First-principles data

DD-r2SCAN predicts that the sulfur-oxygen pair (S_N–O_N) in c-boron nitride (global-minimum configuration found for each charge state) (remark: not checked against measurements) has a relaxation volume in charge state 0 of 13.0 Å3, a lowest (most negative or least positive) strain derivative of the formation energy among defect orientations, (001) biaxial tension, q = 0 of -627 meV/%, a maximum dE_f/dε over defect orientations for biaxial tensile strain in the (001) plane, charge state 0 of -315 meV/%, a lowest slope of formation energy vs. tensile strain among defect orientations, uniaxial stress along [110], charge 0 of -467 meV/% and a highest slope of formation energy vs. tensile strain among defect orientations, uniaxial stress along [110], charge 0 of -145 meV/%.

rev-vdW-DF2 gives the reaction cyclo[CH2CH2CH2CH2CH2CH2CH2CH]* → cyclo[CH2CH2CH2CH2CH2CH2CHCH]* + H* on Al/Cu-terminated θ-CuAl2(101) (remark: this method missed its lab check) a reaction barrier measured from the adsorbed reactant of 1.14 eV.